Rb2AuAs (Cmcm) was studied in PET-OMAD-S+D3(BJ) (machine-learned potential), where its volume per atom equals 29 Å³ per atom. Ni5Pd (Cmmm, orthorhombic) was studied in EAM (force field), where its volume per atom equals 12 Å³ per atom.